Computed values

monoclinic HfO2 (P21/c), Al on Hf's site next to Y on Hf's site, charge -1, spin 1/2, about C1 symmetry, nucleus: Hf with 7 O at 2.03 to 2.28 Å, 3.71 Å from the atom with the most spin by PBEsol on HSE06 geometries (remark: this charge is never the stable one) => Voronoi atomic spin population ρ 0.001 electrons